scandium iron indium germanide (Sc3FeIn3Ge2) (P-62m, no. 189), (10-10) slab, film 6.1 angstroms in thickness by DFT-HSE06 (remark: doubtful: it includes the strain energy of another functional's geometry) -> surface energy γ 0.72 J/m²
intermetallic Co2Pt2NiAl(010) (C2/m, no. 12), film 5.5 angstroms in thickness by DFT-HSE06 (remark: doubtful: it includes the strain energy of another functional's geometry) -> surface energy γ 1.76 J/m²
BeZn3S4 (I-42m), (100) surface, 13.1 Å film by DFT-HSE06 -> surface energy γ 1.36 J/m²
intermetallic Ti7Mn2(110) (C2/m, no. 12), film 11.5 angstroms in thickness by DFT-HSE06 (remark: doubtful: it includes the strain energy of another functional's geometry) -> surface energy γ 2.39 J/m²
palladium selenide (Pd5Se2) (C2/c, no. 15), (001) slab, film 10.9 angstroms in thickness by MACE-MPA-0 (machine-learned potential) -> surface energy γ 0.63 J/m²
zirconium palladium hydride (Zr2PdH2) (I4/mmm, no. 139), (100) slab, film 6.3 angstroms in thickness by r²SCAN+D3(BJ)-ATM -> surface energy γ 1.98 J/m²
Hf2Zr2CN(100) (Cmmm, no. 65), film 11.3 angstroms in thickness by GAM (remark: doubtful: it includes the strain energy of another functional's geometry) -> surface energy γ 2.30 J/m²
cesium thallium zinc antimonide (CsTlZn2Sb2) (P-3m1, no. 164), (11-20) slab, film 11.3 angstroms in thickness by DFT-HSE06 -> surface energy γ 0.33 J/m²
strontium ruthenium germanide (SrRu2Ge2) (Fddd, no. 70), (001) slab, film 9.7 angstroms in thickness by DFT (LDA) -> surface energy γ 2.45 J/m²
InCrO3 (Pnma), (001) surface, 7.7 Å film by MACE-MPA-0 (machine-learned potential) (remark: not the ground state) -> surface energy γ 1.47 J/m²
intermetallic Sr2Ni3(100) (Immm, no. 71), film 8.4 angstroms in thickness by DFT-PBEsol -> surface energy γ 0.98 J/m²
intermetallic Nb4Pt(100) (C2/m, no. 12), film 6.6 angstroms in thickness by SevenNet-0 (machine-learned potential) -> surface energy γ 3.15 J/m²
CaMgGa2 (Fm-3m), (110) surface, 7.3 Å film by DFT-r2SCAN -> surface energy γ 0.69 J/m²
intermetallic NbAu2(10-10) (P6/mmm, no. 191), film 8.0 angstroms in thickness by MACE-MPA-0 (machine-learned potential) -> surface energy γ 1.48 J/m²
Rb2MgCl2I2 (I4/mmm), (100) surface, 10.2 Å film by mBEEF (remark: doubtful: it includes the strain energy of another functional's geometry) -> surface energy γ 0.19 J/m²
gold copper fluoride (AuCuF6) (P2_1/c, no. 14), (010) slab, film 11.0 angstroms in thickness by DFT-PBEsol -> surface energy γ 0.51 J/m²